DFT results

Crystal  Symmetry  System  Method  Remark  Result  experiment
Si  -  substitutional Al impurity, 1 of 32 replaced  r²SCAN  doubtful: it includes the strain energy of another functional's geometry  ΔE_sub 0.90 eV  -
ordered Hf2.5Zr1.5CN3  Pm, no. 6  -  revTPSS  doubtful: it includes the strain energy of another functional's geometry  ΔH_mix relative to Hf4CN3 (R-3m) and Zr4CN3 (R-3m) 4.828 meV atom⁻¹  -
ordered Hg0.5Cd0.5S0.5Te0.5  P-4m2, no. 115  P incorporated on the S sublattice, 1 of 8 replaced  r²SCAN  -  ΔE_sub 1.54 eV  -
hexagonal TaSi2  -  (0001) face, slab thickness = 10.9 Å  PBE  -  electronic DOS in a window of about ±0.2 eV centered on the Fermi energy 0.708 states/eV per atom  -
ZrSi2 (zirconium silicide)  Cmcm, no. 63  +1.2% biaxial strain in the (001) plane  PBE  -  electronic DOS in a window of about ±0.4 eV centered on the Fermi energy 0.259 states/eV per atom  -
InGaTe2  R-3m  -  PBEsol  -  electronic DOS in a window of about ±0.4 eV centered on the Fermi energy 0.413 states/eV per atom  -
ordered MoSe0.5S1.5  -  In incorporated on the Mo sublattice (next to 4 S and 2 Se) in a sheet, 25% In-doped  PBE  -  cell spin magnetic moment 1 μ_B; maximum atom-resolved spin moment 0.152 μ_B  -
Sc4Sb4Se8Te3S  -  sheet  LDA  -  calculated E_gap 0.82 eV  -
Pt-Cu compound PtCu  P-6m2, no. 187  (11-20) face, slab thickness = 8.2 Å  PBE  -  surface formation energy 1.83 J/m²  -
rhombohedral GeTe  -  (11-20) face, slab thickness = 8.4 Å  PBE  -  surface formation energy 0.21 J/m²  -
C1 Cs2 Ge1 S1  P-6m2, no. 187  (11-20) face, slab thickness = 7.1 Å  PBEsol  doubtful: the cells may differ in a second way, such as a distortion that only some of them made, so their differences needn't come from the stated change  mean distance to the closest neighbouring atom 2.760 Å; slab thickness between the outermost nuclei 8.484 Å; shortest interatomic distance 1.816 Å  -
Ge3 N4  I-43d, no. 220  -  HSE06@PBE  -  calculated largest Eg near the Fermi energy 3.186 eV; calculated E_gap (HOMO-LUMO) 3.186 eV  -
KCl  Immm  S substituting for Cl, under -1% of biaxial strain in the (110) plane, 1 in 16  PBEsol  -  cell spin magnetic moment 1 μ_B  -
Pb3 S2 Se2 Sn5 Te4  P1, no. 1  -  MACE-MPA-0 (machine-learned potential)  -  B0 30 GPa  -
O2 Si1  C2, no. 5  neutral native Si interstitial, 24-atom cell, O-rich growth conditions  PBEsol  doubtful  formation energy E_f 11.79 eV  -
GaAl2As3  Imm2  (100) surface, 12.1 Å film  PBE  doubtful: it includes the strain energy of another functional's geometry  surface formation energy 0.67 J/m²  -
O12 Si3 Ti1 Zr2  P2, no. 3  -  r²SCAN  doubtful: it includes the strain energy of another functional's geometry  ΔH_mix relative to TiSiO4 (P2) and ZrSiO4 (P2) -19.52 meV atom⁻¹  -
O4 Se2 Si3  C2, no. 5  -  HSEsol  -  calculated largest Eg near the Fermi energy 3.639 eV; calculated E_gap (HOMO-LUMO) 3.639 eV  -
K2PdH4 (potassium palladium hydride)  I4/mmm, no. 139  neutral K vacancy defect, periodic cell with 35 atoms  PBE  -  electronic DOS in a window of about ±0.4 eV centered on the Fermi energy 0.172 states/eV per atom  -
cristobalite-type GeO2  P41212, no. 92  (001) face, slab thickness = 9.0 Å  PBEsol  -  calculated min. direct gap 2.159 eV  bulk GeO2 (rutile, P42/mnm): band gap = 4.68 eV
ordered In0.8Al0.2P0.8As0.2  Cm, no. 8  neutral P-on-In antisite (site 4 of 4), 30-atom supercell, referenced to the pure elements  PBEsol  -  formation energy E_f 1.86 eV  -
delta′-NbN  P63/mmc, no. 194  -  PBE  -  electronic DOS in a window of about ±0.2 eV centered on the Fermi energy 0.204 states/eV per atom; avg. Fermi velocity vF 4.527 10⁵ m/s  -
Ti-Nb-Ru compound TiNbRu2  P4/mmm, no. 123  (110) face, slab thickness = 4.4 Å  PBE  -  surface formation energy 2.13 J/m²  -
V-Mo-Ni compound VMoNi4  C2/m, no. 12  -  PBE  -  electronic DOS in a window of about ±0.2 eV centered on the Fermi energy 0.781 states/eV per atom  -
O2 Sc2 Se1  I4/mmm, no. 139  neutral Sc vacancy defect, 45-atom supercell, referenced to the pure elements  PET-OMat-S (machine-learned potential)  -  formation energy E_f 8.02 eV  -
ordered SrHf0.5Ti0.5O3  P4mm, no. 99  -  r²SCAN  -  me* 0.70 m0  -
PdTaNbSe6 (palladium tantalum niobium selenide)  Cm, no. 8  2D form, 1 monolayer  rVV10  -  electronic DOS in a window of about ±0.2 eV centered on the Fermi energy 0.182 states/eV per atom  -
cubic perovskite KNiF3  -  Sr incorporated on the K sublattice, 1 of 6 replaced  PBEsol  -  lattice parameter a 4.001 Å; average distance from the impurity site to the 12 nearest atoms 2.727 Å; relative change in mean atomic volume 1.904 %  -
Na2LiCo3O6 (sodium lithium cobalt oxide)  C2/m, no. 12  (100) face, slab thickness = 6.3 Å  LDA+U  doubtful: it includes the strain energy of another functional's geometry  surface formation energy 1.30 J/m²  -
ordered CuGaS0.5Se1.5  C2, no. 5  neutral Se vacancy defect (site 1 of 2), periodic cell with 32 atoms  HSE06  -  calculated largest Eg near the Fermi energy 1.528 eV; calculated E_gap (HOMO-LUMO) 1.528 eV  undoped CuGaS0.5Se1.5 (alloy, I-42d): optical gap = 1.67 eV (absorption)
ordered In0.25Ga0.25Al0.5N  P-42m, no. 111  neutral N vacancy defect, periodic cell with 32 atoms  r²SCAN  -  mean outward relaxation of the nearest neighbours around the defect -0.012 Å; maximum change in position of a host atom 0.410 Å  -
Ge1 N4 O2 Si2 Ti1  P1, no. 1  -  PBE  -  enthalpy of formation -1.38 eV per atom  -